Simulation summary

| compound | method | remark | computed gate dielectric bandgap [eV] |
|---|---|---|---|
| amorphous Zr0.9Mg0.1O1.9/4H-SiC | dielectric-dependent PBE0 | a learned potential made the glass | 5.520 |
| amorphous Ba0.9Ga0.1O1.05/4H-SiC | dielectric-dependent PBE0 | a learned potential made the glass | 3.939 |